DFT results

RPBE//rev-vdW-DF2 gives the CH3N(CH2)CH2CN(CH3)CH3/Co(0001) adsorption system (remark: the same calculation in rev-vdW-DF2 missed its lab check) an E_form (ref. CH4(g), NH3(g), H2(g)) of 9.06 eV.
RPBE//rev-vdW-DF2 predicts that the elementary step CH3C(C)C(CH)CH3* → CH3C(C)C(C)CH3* + H* on the Ru/Si-terminated (110) surface of RuSi in the CsCl structure type (remark: not checked against measurements) has a Δ_rE for separately adsorbed species of 0.04 eV.
RPBE//rev-vdW-DF2 gives the surface reaction CH3C(C)C(C)CH2(ads) + O(ads) → CH3C(C)C(C)CH(ads) + OH(ads) on Ru(10-11) an activation energy E_a (reference: reactants adsorbed separately) of 1.92 eV.
r2SCAN predicts that the 11 O atoms (those within 4 Å of the defect) at interstitial H (charge -1; as H on metal; nearest metals Zn at 1.7 Å, Zn at 1.7 Å, Zn at 2.9 Å, In at 2.9 Å and Zn at 3.1 Å) in amorphous oxide of In and Zn in the atomic ratio 1:3 (remark: not checked against measurements; a learned potential made the glass; usually not the lowest form at this charge; without the cell's charged background, about 0.2 eV higher per unit of positive charge) has an initial-state contribution to the mean oxygen 1s binding-energy shift from the same atoms in the absence of the defect of -0.13 eV.
r2SCAN+rVV10 predicts that an O dangling bond (back-bonded to two Al atoms) with added H near the amorphous Al2O3/monolayer MoS2 interface (1.7 Å into the a-Al2O3 from interface 1) (remark: one site in one model; a lower structure may be missing; not checked against measurements) has a passivation reaction energy (negative if exothermic) exchanging atoms with H2 molecules (Fermi level at mid-gap of monolayer MoS2) of -2.10 eV.
HSE06 (partly with r2SCAN force constants) + T-matrix and Boltzmann transport gives Sb on Sn's site in rutile SnO2 in P42/mnm (charge +1, no free-carrier scattering, averaged over directions) (remark: the same calculation in r2SCAN missed its lab check on dopants that give free carriers; the defect's scattering is probably a little low) a concentration of defects at which the phonon thermal conductivity at 300 K falls by 10% of 2.7e+20 cm^-3.
ωB97M(2)//PBE0-D3(BJ) gives the gas-phase reaction Si(NMe2) → Si + NMe2 (remark: not checked against measurements) a bond dissociation energy at 298 K (as an enthalpy) of 386.0 kJ mol⁻¹.
r2SCAN gives a Zn atom (bonded to 4 O; 3.66 Å from the defect) at an O vacancy holding one H (charge +1; as H on metal; the missing O was bonded to 2 Ga and 2 Zn; nearest metals Zn at 1.7 Å, Ga at 1.7 Å, Ga at 2.3 Å, Zn at 2.6 Å and Zn at 3.6 Å) in amorphous InGaZnO4 (remark: not checked against measurements; a learned potential made the glass; without the cell's charged background, about 0.2 eV higher per unit of positive charge; with the core hole its sign may differ) a Zn 1s XPS binding energy shift (initial-state approximation) referenced to the mean of all Zn sites in the defect-free film of -0.19 eV and an initial-state zinc 1s core-electron binding energy minus that of the same atom without the defect of -0.20 eV.